1. BaIr₂In₉ (P6/mmm, hexagonal): r2SCAN meta-GGA net magnetization 0.00 Bohr magnetons per atom